DFT results

Calculations on lithium substituting for zinc (Li_Zn) in Zn2WO4 (C2/c) with DD-RSH-CAM (remark: further charges may be stable) yield a charge-state transition level (+1/-1) referenced to the VBM of 1.13 eV and a charge-state transition level (+1/-1) under the CBM of 0.99 eV.